Computed values

Gd-doped monoclinic Hf0.25Zr0.75O2 (P21/c) with Gd on 6.25% of cation sites and charge-compensating vacancies on 1.56% of O sites, stress-free, one quasi-random Zr23Hf7Gd2O63 cell by r2SCAN+rVV10 (remark: not checked against measurements) -> Hill bulk modulus 186 GPa, Hill shear modulus 88 GPa
Sc,Mo-codoped polar orthorhombic Hf0.5Zr0.5O2 (Pca2₁) with 12.5% Sc and 6.25% Mo on the cation sites, stress-free, one quasi-random Hf13Zr13Sc4Mo2O64 cell by DFT-PBEsol (remark: not checked against measurements) -> Hill bulk modulus 183 GPa, Hill shear modulus 96 GPa
Eu-doped monoclinic ZrO2 (P21/c) with Eu on 6.25% of cation sites and charge-compensating vacancies on 1.56% of O sites, stress-free, one quasi-random Zr30Eu2O63 cell by r2SCAN+rVV10 (remark: not checked against measurements) -> Hill bulk modulus 178 GPa, Hill shear modulus 85 GPa
polar orthorhombic (Pca21) ZrO2 with La on 3.12% of the cation sites, Sc on 3.12% of the cation sites and compensating vacancies on 1.56% of the O sites, stress-free, one quasi-random Zr30LaScO63 cell by DFT-HSE06 (remark: not checked against measurements) -> Hill bulk modulus 198 GPa, Hill shear modulus 101 GPa
Sr,W-codoped polar orthorhombic HfO2 (Pca2₁) with 6.25% Sr and 6.25% W on the cation sites, stress-free, one quasi-random Hf28Sr2W2O64 cell by DFT (LDA) (remark: not checked against measurements) -> Hill bulk modulus 219 GPa, Hill shear modulus 107 GPa
Hf0.5Zr0.5O2, tetragonal, S.G. P42/nmc, cation sites 6.25% Y and 6.25% P, stress-free, one quasi-random Hf14Zr14Y2P2O64 cell by r2SCAN+rVV10 (remark: not checked against measurements; the tetragonal cell is distorted, and is tetragonal only on average) -> Hill bulk modulus 197 GPa, Hill shear modulus 40 GPa
Ba,Nb-codoped polar orthorhombic ZrO2 (Pca2₁) with 6.25% Ba and 12.5% Nb on the cation sites, stress-free, one quasi-random Zr26Nb4Ba2O64 cell by DFT (LDA) (remark: not checked against measurements) -> Hill bulk modulus 195 GPa, Hill shear modulus 95 GPa
Ca,Mo-codoped polar orthorhombic ZrO2 (Pca2₁) with 6.25% Ca and 6.25% Mo on the cation sites, stress-free, one quasi-random Zr28Ca2Mo2O64 cell by DFT-HSE06 (remark: not checked against measurements; uncertain, as one strain is very soft) -> Hill bulk modulus 145 GPa, Hill shear modulus 83 GPa
C-doped Pca2₁ HfO2 with C substituting on 1.56% of the anion sublattice and compensating O vacancies on 1.56% of O sites, stress-free, Hf32CO62 cell by DFT-HSE06 (remark: not checked against measurements) -> Hill bulk modulus 221 GPa, Hill shear modulus 111 GPa
Zn,W-codoped polar orthorhombic Hf0.5Zr0.5O2 (Pca2₁) with 3.12% Zn and 3.12% W on the cation sites, stress-free, one quasi-random Hf15Zr15ZnWO64 cell by DFT-PBEsol (remark: not checked against measurements) -> Hill bulk modulus 201 GPa, Hill shear modulus 101 GPa
Li-substituted polar orthorhombic Hf0.5Zr0.5O2 with Li on 6.25% of cation sites and 4.69% of the O sites vacant to compensate it, stress-free, one quasi-random Hf15Zr15Li2O61 cell by DFT-r2SCAN (remark: not checked against measurements; the polar phase is strongly distorted) -> Hill bulk modulus 187 GPa, Hill shear modulus 83 GPa
charge-compensated Na-doped tetragonal Hf0.5Zr0.5O2 (P42/nmc) with Na on 6.25% of cation sites and vacancies on 4.69% of O sites, stress-free, one quasi-random Hf15Zr15Na2O61 cell by r2SCAN+rVV10 (remark: not checked against measurements; the tetragonal cell is distorted, and is tetragonal only on average) -> Hill bulk modulus 192 GPa, Hill shear modulus 69 GPa